interstitial O near the interface of amorphous HfO2 on amorphous In3GaZn2O8, 5.1 Å into the amorphous HfO2 from interface 1, bonded to 3 Hf + 1 O at charge +2, bonded to 3 Hf at charge -2 by TASK (remark: one site in one model; a metastable level in HSE06; the glass itself may hold the carrier; the defect moves or rebonds away from this site; the same calculation in HSE06 missed its lab check) → transition level above valence band of amorphous In3GaZn2O8 (0/-1) 0.41 eV
O-site N near the a-Al2O3/a-In3GaZn2O8 interface, distance to interface 1 = 0.2 Å, in a-Al2O3, Al coordination number 3 by HSE06 (remark: one site in one model; this method missed its lab check) → transition level above valence band of amorphous In3GaZn2O8 (+1/-1) 1.53 eV, transition level below conduction band of amorphous In3GaZn2O8 (+1/-1) 0.73 eV, transition level above valence band of amorphous Al2O3 (+1/-1) 1.37 eV, transition level below conduction band of amorphous Al2O3 (+1/-1) 4.07 eV